compound & symmetry & system & method & remark & result \\
\hline
GaAlNAs & Cc & - & r²SCAN & - & E$_{form}$ -0.65 eV/atom \\
Ta3Cu & Pm-3n & - & GGA-PBEsol & - & average volume per atom 16.3 Å³/atom \\
ZrTiSe$_2$Te$_2$ & P2/m & - & vdW-DF3-opt2 & - & density of states N(E) averaged over approximately E$_F$ ± 0.2 eV 0.306 states/eV per atom \\
Cs$_2$CaMgP$_2$ & P$\bar{4}$m2 & - & PET-MAD-S 1.6 (machine-learned potential) & - & incompressibility 24 GPa \\
ZrNbRu$_2$ & Fm$\bar{3}$m & - & r²SCAN & - & unit cell dimension a 6.411 Å; density 9.737 g cm⁻³; average nearest-neighbor distance ⟨d$_{NN}$⟩ 2.776 Å \\
GaAsO4 & I-4 & - & LDA & - & directionally averaged hole effective mass (harmonic mean) 3.278 m0 \\
Ir$_5$Ni & P4/mmm & - & OFR2 & - & average volume per atom 13.5 Å³/atom \\
VNi$_2$Si$_2$ & I4/mmm & - & r2SCAN+rVV10 & - & E$_{form}$ -0.43 eV/atom \\
TaAu$_2$Ga & Cmmm & - & r2SCAN+SOC & - & average volume per atom 17.0 Å³/atom \\
MgHgZnSe$_3$ & P3m1 & - & r²SCAN & - & directionally averaged hole effective mass (harmonic mean) 0.249 m0 \\
MgSrRh$_4$ & F$\bar{4}$3m & - & r²SCAN & - & E$_{form}$ -0.21 eV/atom \\
InLaPt2Al2 & P-3m1 & - & mBEEF & - & E$_{form}$ -0.97 eV/atom \\
W$_2$TiCr$_3$ & Amm2 & - & r2SCAN+rVV10 & - & average volume per atom 13.5 Å³/atom \\
LiCo2Si & Fm-3m & on the lattice of MnCo2Si & MACE-MPA-0 (machine-learned potential) & without LO-TO splitting & highest phonon wavenumber at q = 0 (without LO–TO splitting) 397 cm⁻¹ \\
Hg$_3$ZnSeTe$_3$ & Cm & - & PET-OMat-S (machine-learned potential) & - & average volume per atom 33.5 Å³/atom \\
Ba$_2$MgS$_3$ & P$\bar{3}$m1 & - & mBEEF & - & conduction-band effective mass 0.50 m0 \\
BaCd$_2$AgZn & I4mm & - & r²SCAN & - & E$_{form}$ -0.25 eV/atom \\
HfSnS$_3$Te & P3m1 & - & r2SCAN+D3(BJ) & without LO-TO splitting & highest phonon wavenumber at q = 0 (without LO–TO splitting) 320 cm⁻¹ \\
RuAl$_2$ & Fddd & -0.5% biaxial strain in the (100) plane & HSEsol & - & calculated smallest direct gap 1.784 eV; elastic strain energy 1.025 meV atom⁻¹; mean in-plane normal stress in the tension-positive convention -2.271 GPa \\
Bi$_2$OS$_2$ & Cmc2$_1$ & - & GGA-PBEsol & - & E$_{form}$ -0.70 eV/atom \\
Cd2ScZn & F-43m & - & MS2 & - & density of states N(E) averaged over approximately E$_F$ ± 0.2 eV 0.343 states/eV per atom; average v$_F$ 7.395 10⁵ m/s \\
HfPdGe & F$\bar{4}$3m & - & vdW-DF2 & - & E$_{form}$ -0.54 eV/atom \\
Sc$_2$InAl$_2$N$_5$ & C2/m & - & LDA & - & E$_{form}$ -1.51 eV/atom \\
AlBiO$_3$ & C2/m & +2% biaxial strain in the (001) plane & r²SCAN & without LO-TO splitting & highest phonon wavenumber at q = 0 (without LO–TO splitting) 652 cm⁻¹ \\